Compound, Space group, Method, Remark, Result
Ag2HgSnTe2Se2, C2, HSE06 + spin-orbit coupling, -, undoped carriers of each sign (300 K) 4.8e+15 per cm³; undoped carriers of each sign (600 K) 3.5e+17 per cm³; undoped carriers of each sign (900 K) 2.1e+18 per cm³
RbYTe2, "P63/mmc, no. 194", HSE06 + spin-orbit coupling, -, undoped carriers of each sign (900 K) 2.2e+15 per cm³
Sn3SeS2, "P-3m1, no. 164", r²SCAN + spin-orbit coupling, "The undoped crystal's own electrons and holes change the coefficient by 10 μV/K or more up to 10¹⁹ per cm³ at 300 K, up to 10²⁰ at 600 K and up to 10²⁰ at 900 K, and the second set's often at heavier doping and lower temperature too. Those values, of which some even have their sign reversed, hang on the gap, and on giving electrons and holes the same relaxation time. r2SCAN usually makes a gap too narrow. HSE06 gives these bands a gap of 0.17 eV", undoped carriers of each sign (300 K) 1.1e+18 per cm³; undoped carriers of each sign (600 K) 1.4e+19 per cm³; undoped carriers of each sign (900 K) 4.2e+19 per cm³
RhAsSe, P213, HSE06 + spin-orbit coupling, -, undoped carriers of each sign (900 K) 3.9e+16 per cm³
Na3NpO4(OH)2, "Fdd2, no. 43", r²SCAN + spin-orbit coupling, "The undoped crystal's own electrons and holes change the coefficient by 10 μV/K or more up to 10¹⁸ per cm³ at 900 K, and the second set's often at heavier doping and lower temperature too. Those values hang on the gap, and on giving electrons and holes the same relaxation time. r2SCAN usually makes a gap too narrow. HSE06 gives these bands a gap of 3.14 eV; The holes are so heavy that they may hop rather than move in bands, which the calculation assumes", undoped carriers of each sign (900 K) 8.8e+17 per cm³
MgHgTe2, "I-42d, no. 122", HSE06 + spin-orbit coupling, -, undoped carriers of each sign (900 K) 4.6e+15 per cm³
Bi2TeSe2, R3m, r²SCAN + spin-orbit coupling, "The undoped crystal's own electrons and holes change the coefficient by 10 μV/K or more up to 10¹⁸ per cm³ at 300 K, up to 10¹⁹ at 600 K and up to 10²⁰ at 900 K, and the second set's often at heavier doping and lower temperature too. Those values, of which some even have their sign reversed, hang on the gap, and on giving electrons and holes the same relaxation time. r2SCAN usually makes a gap too narrow. HSE06 gives these bands a gap of 0.06 eV", undoped carriers of each sign (300 K) 7.9e+17 per cm³; undoped carriers of each sign (600 K) 6.8e+18 per cm³; undoped carriers of each sign (900 K) 2.3e+19 per cm³
AgCuS, Cmcm, r²SCAN + spin-orbit coupling, "The undoped crystal's own electrons and holes change the coefficient by 10 μV/K or more up to 10¹⁹ per cm³ at 600 K and up to 10²⁰ at 900 K, and the second set's often at heavier doping and lower temperature too. Those values, of which some even have their sign reversed, hang on the gap, and on giving electrons and holes the same relaxation time. r2SCAN usually makes a gap too narrow. HSE06 gives these bands a gap of 1.04 eV", undoped carriers of each sign (300 K) 8.9e+15 per cm³; undoped carriers of each sign (600 K) 1.5e+18 per cm³; undoped carriers of each sign (900 K) 1.1e+19 per cm³
BaCuN, "C2/c, no. 15", HSE06 + spin-orbit coupling, -, undoped carriers of each sign (300 K) 2.5e+14 per cm³; undoped carriers of each sign (600 K) 1.8e+17 per cm³; undoped carriers of each sign (900 K) 2.3e+18 per cm³
tungsten sulfide selenide, "P-3m1, no. 164", r²SCAN + spin-orbit coupling, "The undoped crystal's own electrons and holes change the coefficient by 10 μV/K or more up to 10¹⁸ per cm³ at 600 K and up to 10¹⁹ at 900 K, and the second set's often at heavier doping and lower temperature too. Those values hang on the gap, and on giving electrons and holes the same relaxation time. r2SCAN usually makes a gap too narrow. HSE06 gives these bands a gap of 0.96 eV", undoped carriers of each sign (600 K) 8.1e+16 per cm³; undoped carriers of each sign (900 K) 1.5e+18 per cm³
ZrGeTeSe3, "Cmc21, no. 36", HSE06 + spin-orbit coupling, -, undoped carriers of each sign (600 K) 1.2e+16 per cm³; undoped carriers of each sign (900 K) 3.8e+17 per cm³
Sn3S4, "R-3m, no. 166", r²SCAN + spin-orbit coupling, "The undoped crystal's own electrons and holes change the coefficient by 10 μV/K or more up to 10²¹ per cm³ at 300 K, up to 10²¹ at 600 K and up to 10²¹ at 900 K, and the second set's often at heavier doping and lower temperature too. Those values hang on the overlap, and on giving electrons and holes the same relaxation time. r2SCAN can close a real gap. HSE06 gives these bands no gap", undoped carriers of each sign (300 K) 8.9e+20 per cm³; undoped carriers of each sign (600 K) 1e+21 per cm³; undoped carriers of each sign (900 K) 1.2e+21 per cm³
Ba2CaIn2O6, I4/mmm, r²SCAN + spin-orbit coupling, -, undoped carriers of each sign (900 K) 5.5e+15 per cm³
Ca3BiSb, Pmmn, HSE06 + spin-orbit coupling, -, undoped carriers of each sign (600 K) 2.3e+16 per cm³; undoped carriers of each sign (900 K) 6.6e+17 per cm³
BaCdPF, "P4/nmm, no. 129", r²SCAN + spin-orbit coupling, -, undoped carriers of each sign (900 K) 1.1e+16 per cm³
Bi4TeS5, "C2/m, no. 12", r²SCAN + spin-orbit coupling, "The undoped crystal's own electrons and holes change the coefficient by 10 μV/K or more up to 10¹⁸ per cm³ at 300 K, up to 10²⁰ at 600 K and up to 10²⁰ at 900 K, and the second set's often at heavier doping and lower temperature too. Those values, of which some even have their sign reversed, hang on the gap, and on giving electrons and holes the same relaxation time. r2SCAN usually makes a gap too narrow. HSE06 gives these bands a gap of 0.33 eV", undoped carriers of each sign (300 K) 2.4e+17 per cm³; undoped carriers of each sign (600 K) 7.4e+18 per cm³; undoped carriers of each sign (900 K) 3.3e+19 per cm³
BiInS2, C2/m, r²SCAN + spin-orbit coupling, "The undoped crystal's own electrons and holes change the coefficient by 10 μV/K or more up to 10²⁰ per cm³ at 300 K, up to 10²⁰ at 600 K and up to 10²⁰ at 900 K, and the second set's often at heavier doping and lower temperature too. Those values hang on the overlap, and on giving electrons and holes the same relaxation time. r2SCAN can close a real gap. HSE06 gives these bands no gap", undoped carriers of each sign (300 K) 1.2e+20 per cm³; undoped carriers of each sign (600 K) 1.5e+20 per cm³; undoped carriers of each sign (900 K) 2e+20 per cm³
V3Zn2N, "P4132, no. 213", HSE06 + spin-orbit coupling, -, undoped carriers of each sign (300 K) 3.9e+20 per cm³; undoped carriers of each sign (600 K) 6e+20 per cm³; undoped carriers of each sign (900 K) 8.7e+20 per cm³
Y4Te2SeS4, C2/m, r²SCAN + spin-orbit coupling, -, undoped carriers of each sign (900 K) 1.9e+16 per cm³
CuPtPS2, "Cmc21, no. 36", HSE06 + spin-orbit coupling, -, undoped carriers of each sign (600 K) 5.6e+16 per cm³; undoped carriers of each sign (900 K) 1.3e+18 per cm³
InN, F-43m, r²SCAN + spin-orbit coupling, "The undoped crystal's own electrons and holes change the coefficient by 10 μV/K or more up to 10²⁰ per cm³ at 300 K, up to 10²⁰ at 600 K and up to 10²⁰ at 900 K, and the second set's often at heavier doping and lower temperature too. Those values, of which some even have their sign reversed, hang on the gap, and on giving electrons and holes the same relaxation time. r2SCAN can close a real gap. HSE06 gives these bands a gap of 0.48 eV", undoped carriers of each sign (300 K) 1.3e+18 per cm³; undoped carriers of each sign (600 K) 5.8e+18 per cm³; undoped carriers of each sign (900 K) 1.4e+19 per cm³
PdSnS3, "C2/m, no. 12", r²SCAN + spin-orbit coupling, "The undoped crystal's own electrons and holes change the coefficient by 10 μV/K or more up to 10¹⁸ per cm³ at 900 K, and the second set's often at heavier doping and lower temperature too. Those values hang on the gap, and on giving electrons and holes the same relaxation time. r2SCAN usually makes a gap too narrow. HSE06 gives these bands a gap of 1.97 eV", undoped carriers of each sign (600 K) 1.2e+15 per cm³; undoped carriers of each sign (900 K) 1.2e+17 per cm³
Sr4SbPO, "I4mm, no. 107", r²SCAN + spin-orbit coupling, -, undoped carriers of each sign (900 K) 9.6e+15 per cm³
Cs2Te5, "Cmcm, no. 63", HSE06 + spin-orbit coupling, -, undoped carriers of each sign (600 K) 1.6e+16 per cm³; undoped carriers of each sign (900 K) 5e+17 per cm³